Simulation summary

Crystal & Space group & System & Method & Result \\
\hline
Ga3AlAs3Sb & Cm & +5.4% shear strain between [010] and [100] & PBEsol & avg. NN distance r_NN 2.469 angstrom; shortest As nearest-neighbour distance 2.433 angstrom \\
RbHgSe & Cmcm & - & MACE-MPA-0 (machine-learned potential) & heat of formation -0.48 eV per atom \\